Li-Ta co-doped wurtzite AlN with 8.33% Li and 8.33% Ta on the cation sites, stress-free, one quasi-random Al40Li4Ta4N48 cell, uniform polarization reversal through the layered hexagonal structure / GGA-PBEsol (remark: the same calculation in r2SCAN+rVV10 missed its lab check; real films switch at far lower fields) / intrinsic coercive field from the path's steepest slope (forward) 9.9 MV/cm / intrinsic coercive field from the path's steepest slope (backward) 10.5 MV/cm
GaNi in Pm3̄m, No. 221, (111)-oriented surface, 16.6 Å slab, with a stepped cut in a cell of 4.07 × 7.05 Å / r2SCAN meta-GGA / work function 4.7 eV
Ni_n (n = 3) on bare rutile-phase TiO₂(110), lowest heaped or upright form / r²SCAN+rVV10 (remark: depends on the slab's thickness) / shortest Ni-Ni distance within the cluster 2.21 Å / shortest distance to a surface O atom 1.99 Å / net Bader charge on the cluster 0.71 e / net Hirshfeld spin moment on the cluster 2.4 μB / adhesion energy against the free cluster frozen in this shape (positive if bound) 4.71 eV
Ru(0001) + 1/4 ML O (hcp hollows, 2×2), band of the antisymmetric Ru-O stretch of O bonded to three Ru and Ti (one mode per cell) at the reacting site after the step TiCl4 → TiCl3* + Cl*, 1.0 nm² cell / rev-vdW-DF2 (remark: the product may have lower forms) / mean length of the stretching bonds 2.169 Å
rhombohedral LaAlO3 in R-3c, F on O's site next to Sr on La's site, in its lowest form at each charge / HSE06 hybrid DFT (remark: rough, as the host's stress is far from linear; depends on the cell's size; not checked against measurements) / pressure coefficient of the transition level's height above the valence band (+1/0) -4 meV/GPa / pressure coefficient of the transition level's depth below the conduction band (+1/0) -5 meV/GPa
decomposition of SiF₂N(CH₃)₂* into SiFN(CH₃)₂* and F* over the Mo/Si-terminated (110) facet of MoSi₂ in its tetragonal phase / RPBE//rev-vdW-DF2 / activation barrier from the adsorbed reactant 0.94 eV
reaction Rh(MeCp)(chd)* → Rh(cyclo[C(CH2)CHCHCHCH])(chd)* + H* on Rh(111) precovered with 7.6 CO per nm², 1.57 nm² cell, chd: 1,3-cyclohexadiene / RPBE//rev-vdW-DF2 (remark: the reactant is unbound in this method, so this means little) / activation barrier from the adsorbed reactant 0.49 eV
Si(100)(2×1) with two H atoms per dimer (one on each Si), etch step H2O2(g) → H2O (near the surface, with no covalent bond to it) + O (on the site's neighbour Si and a further Si), with the surface's Si-Si parted (the first reaction of H2O2 near the Si-Si back bond of (*Si)2(*SiH)SiH; biaxially strained by -2%), 1.14 nm² cell / r²SCAN+rVV10 / O-O distance at the transition state (a bond that the reaction breaks) 1.78 Å / lower bound on the transition state's imaginary frequency 637 cm-1
4H-silicon carbide, aluminum-for-silicon substitution neighboring a chlorine-for-carbon substitution, in its lowest form at each charge / r2SCAN meta-GGA (remark: not checked against measurements) / relaxation volume (charge 0) 14.7 Å³ / slope of the formation energy with tensile biaxial strain in the (001) plane (charge 0) -449 meV/% / slope of the formation energy with tensile strain under uniaxial stress along [100] (charge 0, minimum over orientations) -194 meV/% / slope of the formation energy with tensile strain under uniaxial stress along [100] (charge 0, maximum over orientations) -152 meV/%
gas-phase ligand-exchange pathway from Co(tmeda)Cl₂ + AlH(CH₃)₂ to CoH(tmeda)Cl + Al(CH₃)₂Cl, tmeda: tetramethylethylenediamine / r²SCAN-D4//ωB97X-D3(BJ) (remark: not checked against measurements) / reaction enthalpy at 298 K 3.7 kJ/mol
Ge(100)-(2×1), with one H on each dimer atom, reaction Ge-H* + BCl3 → Ge-Cl* + BHCl2 (ligand's swap with surface hydrogen), 1.28 nm² cell / RPBE//r²SCAN+rVV10 (remark: not checked against measurements) / adsorption energy before reaction (negative if bound) 0.50 eV / reaction energy (from the separated reactants to the separated products) -0.06 eV / reaction energy (from the separated reactants to the adsorbed products, before desorption) 0.53 eV / desorption energy of the gaseous product -0.59 eV
amorphous In-Ga-Zn-O (In:Ga:Zn = 10:1:1), H atom (neighbours Zn at 1.65 Å (which has 3 O), In at 1.99 Å (5 O); nearest O at 2.65 and 2.68 Å) at an O vacancy holding one H (charge -1; as H on metal; the missing O was bonded to 3 In and 1 Zn; nearest metals In at 2.1 Å, In at 2.1 Å, Zn at 2.2 Å, In at 2.6 Å and Zn at 3.7 Å) / HSE06 on r²SCAN geometries (remark: such values missed their lab check, which had only other elements; a learned potential made the glass; it may ionize in a larger cell; metals trap two of the electrons, and in HSE06 such forms are almost never as stable as charge +1) / quadrupole coupling C_Q of ²H 0.060 MHz / field-gradient asymmetry η 0.39
amorphous ternary oxide containing gallium and zinc in a mole ratio of 5 to 1, Ga atom (bonded to 5 O; 3.55 Å from the defect) at an O vacancy (charge +2; the missing O was bonded to 3 Ga; nearest metals Ga at 1.8 Å, Ga at 2.0 Å, Ga at 2.4 Å, Ga at 3.2 Å and Ga at 3.2 Å) / LAK on r²SCAN geometries (remark: such values missed their lab check; a learned potential made the glass; the sign means little, as η is near 1) / quadrupole coupling C_Q of ⁷¹Ga -16.1 MHz
aqueous [HfCl3(H2O)4]⁺, pentagonal bipyramidal, singlet / B3LYP-D4/C-PCM with no outer waters / highest harmonic wavenumber 3821 cm-1
amorphous ternary oxide containing indium and zinc in a mole ratio of 2 to 1, O atom (bonded to 3 In and 1 Zn; 3.57 Å from the defect) at interstitial H (charge -1; as a hydroxyl; nearest metals Zn at 2.5 Å, In at 2.6 Å, In at 2.6 Å, Zn at 2.7 Å and In at 2.9 Å) / HSE06 on r²SCAN geometries (remark: such values missed their lab check; a learned potential made the glass; it may ionize in a larger cell; metals trap two of the electrons, and in HSE06 such forms are almost never as stable as charge +1; includes a lasting rearrangement of the glass) / quadrupole coupling C_Q of ¹⁷O 1.27 MHz
bare Ir(111), band of the skeletal bend at C bonded to three C and Ru (the higher in wavenumber of 2 such; 2 modes per cell) at the reacting site after the step Ru(EtCp)2 → C14H17Ru* + H* (Ru(EtCp)2 dissociates at a C-H bond of an ethyl's CH3), 1.0 nm² cell / rev-vdW-DF2 (remark: such values missed their lab check in r2SCAN+rVV10; the product may have lower forms) / harmonic wavenumber (intensity-weighted mean) 656 cm-1
bare monoclinic HfO2(001), surface Hf atom (bonded to 4 O, and to O of the adsorbate; 0.9 Å below the adsorbate-free surface's top heavy atom) beside intact adsorbed H2O2, coverage 0.95 per nm² / r²SCAN+rVV10 (remark: the surface is metastable, as it has a lower form; at best metastable, as a reacted form is lower; a bond of the surface opens) / shortest bond length Hf-O 1.91 Å / longest bond length Hf-O 2.09 Å / bond length Hf-O (to the adsorbate) 2.19 Å
amorphous In-Ga-Zn-O (In:Ga:Zn = 1:2:1), Zn atom (bonded to 5 O; 3.01 Å from the defect) at interstitial H (charge +1; as a hydroxyl; nearest metals Zn at 2.4 Å, Ga at 2.5 Å, In at 2.7 Å, Zn at 2.8 Å and Zn at 2.9 Å) / r2SCAN meta-GGA (remark: not checked against measurements; a learned potential made the glass; without the cell's charged background, about 0.2 eV higher per unit of positive charge; with the core hole its sign may differ) / initial-state Zn 1s binding-energy shift (relative to its element's mean in the defect-free film) 0.53 eV / initial-state Zn 1s binding-energy shift (relative to the same atom without the defect) 0.11 eV
gas-phase protolysis MnCp2 + CH3SH → Mn(CH3S)Cp + CpH / ωB97M-V//ωB97X-D3(BJ) (remark: this method missed its lab check on activation energies; the saddle lies below the separated products; a ground state's spin is unsure) / activation enthalpy at 298 K (from separated reactants, sextet path) 26.4 kJ/mol
nickel monosilicide (NiSi) in Pnma, No. 62, N_Ni–N_Ni pair (both N atoms off-center), MnP type structure, 96-site supercell / r2SCAN meta-GGA (remark: not checked against measurements; may include binding to the vacancy beside N; the two sharing one site, which wasn't tried, may be lower; the interaction reaches far, so further shells and periodic images may matter; only an order of magnitude, with no vibrational entropy) / log10 of the equilibrium pairing constant (the pairs' concentration over the product of the lone atoms', all per host atom, in dilute solution at 100 °C) 22.4 / log10 of the equilibrium pairing constant (the pairs' concentration over the product of the lone atoms', all per host atom, in dilute solution at 400 °C) 12.5
MgZn7Se8 in F-43m, Cd on Mg's site, an ordered alloy / DD-RSH-CAM / only stable charge 0.00 e
zinc-blende indium phosphide, iron-for-indium substitution, charge -1, spin 2, about D2d symmetry, nucleus: P with 1 Fe at 2.43 Å and 3 In at 2.54 to 2.55 Å, 2.43 Å from the atom with the most spin, mean of 4 alike / HSE06 hybrid DFT / net spin on the atom (in its Voronoi cell) 0.026 electrons / net s spin on the atom (in its PAW sphere) 0.004 electrons / net p spin on the atom (in its PAW sphere) -0.002 electrons / net d spin on the atom (in its PAW sphere) 0.003 electrons
α-cristobalite SiO2(101) with 4.9 Si-H per nm², O atom (in C5H9O2; bonded to H and C; donating an H bond to O) of reacted acetylacetone (enol) (turned into C5H9O2 (with H from the slab, on Si)), coverage 0.61 per nm² / r²SCAN ΔSCF on r²SCAN+rVV10 geometries (remark: not checked against measurements; other products may be lower) / core-level O 1s binding-energy shift (relative to O bonded to H and C in gaseous Hacac) -0.62 eV / initial-state part of the O 1s shift (relative to O bonded to H and C in gaseous Hacac) -0.20 eV / final-state (screening) part of the O 1s shift (relative to O bonded to H and C in gaseous Hacac) -0.42 eV
layer of (001)-oriented m-HfO₂ with an amorphous SiO₂ underlayer, O atom (bonded to 1 Si at 1.62 Å and 2 Hf at 2.08 to 2.52 Å; 2.8 Å from the defect's centre; 0.2 Å into the monoclinic HfO2 from the interface) at an O vacancy (charge -1; spin moment 1 μB; 0.6 Å into the amorphous SiO2 from the interface) in a stack / HSE06 ΔSCF (remark: atoms' shifts narrowly missed their lab check; one small model of the interface; the mean of any spin-split line) / core-level O 1s binding-energy shift (relative to the same atom without the defect) -0.46 eV
polar orthorhombic (Pca21) ZrO2 with La on 6.25% of the cation sites and Cl on 3.12% of the anion sites, stress-free, one quasi-random Zr30La2O62Cl2 cell, single domain, axis 1 the long one and 3 along the polarization as counted from fluorite / r2SCAN meta-GGA (remark: not checked against measurements) / elastic constant C44 77 GPa / elastic constant C55 75 GPa / elastic constant C66 103 GPa
bare In0.5Ga0.5As(110), C atom (bonded to H, N and C; one of 2 alike) of intact adsorbed pyridine, coverage 0.69 per nm² / PBEsol ΔSCF on r²SCAN+rVV10 geometries (remark: not checked against measurements; the alloy is an ordered stand-in; less sure, as electrons probably drifted into a level that the hole pulls down) / core-level C 1s binding-energy shift (relative to C bonded to H, N and C in gaseous pyridine) -0.55 eV
bixbyite indium oxide in Ia3̄, No. 206, carbon-for-oxygen substitution neighboring a tin-for-indium substitution, in its lowest form at each charge / r2SCAN meta-GGA (remark: the pair may not be bound; the supercell may bias an open shell's anisotropy; not checked against measurements) / lowest principal value of the elastic dipole (positive if it expands the crystal) (charge +2, Fermi level at the valence band top) -1.5 eV / middle principal value of the elastic dipole (positive if it expands the crystal) (charge +2, Fermi level at the valence band top) 5.9 eV / highest principal value of the elastic dipole (positive if it expands the crystal) (charge +2, Fermi level at the valence band top) 12.8 eV
gaseous Ru(Me-amd)2(CO)2, name: dicarbonylbis(N,N'-dimethylacetamidinato)ruthenium / binary-encounter-Bethe (BEB) theory on G0W0 levels//ωB97X-D3(BJ) (remark: not checked against measurements) / peak total electron-impact ionization cross section 45.6 Å² / electron energy at the peak of the ionization cross section 76 eV
amorphous ternary oxide containing indium and zinc in a mole ratio of 1 to 2, In atom (with a share of the trapped electrons; neighbours O at 2.06, 2.07, 2.23 and 2.27 Å; nearest metal In at 2.66 Å; 2.91 Å from the defect) at interstitial H (charge -1; as a hydroxyl; nearest metals Zn at 2.4 Å, Zn at 2.5 Å, In at 2.9 Å, Zn at 3.0 Å and In at 3.1 Å) / LAK ΔSCF on r²SCAN geometries (remark: not checked against measurements; a learned potential made the glass; it may ionize in a larger cell; metals trap two of the electrons, and in HSE06 such forms are almost never as stable as charge +1; includes a lasting rearrangement of the glass; without the cell's charged background, about 0.2 eV higher per unit of positive charge) / core-level In 3d binding-energy shift (relative to its element's mean in the defect-free film) -0.47 eV
amorphous In-Ga oxide (In:Ga = 1:2), Ga atom (bonded to 5 O; 2.64 Å from the defect) at an O vacancy holding two H (charge +2; as one H on metal and a hydroxyl; the missing O was bonded to 3 Ga; nearest metals Ga at 1.8 Å, Ga at 2.3 Å, Ga at 2.7 Å, Ga at 3.0 Å and Ga at 3.0 Å) / r2SCAN meta-GGA (remark: not checked against measurements; a learned potential made the glass; without the cell's charged background, about 0.2 eV higher per unit of positive charge; with the core hole its sign may differ) / initial-state Ga 1s binding-energy shift (relative to its element's mean in the defect-free film) 0.08 eV / initial-state Ga 1s binding-energy shift (relative to the same atom without the defect) 0.35 eV
reactant complex of the gas-phase protolysis Al(CH3CH(CH3)O)(CH3)2 + CH3SH → Al(CH3S)(CH3)2 + CH3CH(CH3)OH, singlet / PBE0-D3(BJ)//ωB97X-D3(BJ) (remark: not checked against measurements) / enthalpy at 298 K relative to the separated reactants -61.4 kJ/mol
zirconium carbide (ZrC) in Fm3̄m, No. 225, sodium-for-zirconium substitution / PBEsol on r²SCAN geometries (remark: not checked against measurements) / solution energy (against bulk Na and bulk Zr) 7.34 eV